Computed values

| crystal | space group | case | functional | paramagnetic DMFT band gap [eV] | max. long-lived local moment m_z (DMFT, PM phase) [μB] | largest equal-time local moment along one axis in DMFT [μB] |
|---|---|---|---|---|---|---|
| Al2Fe6C | Fm-3m | double counting: fixed, bands: r2scan, kelvin: 600 | r²SCAN+DMFT at 600 K with a fixed double counting, paramagnetic | 0.0 | 0.75 | 1.86 |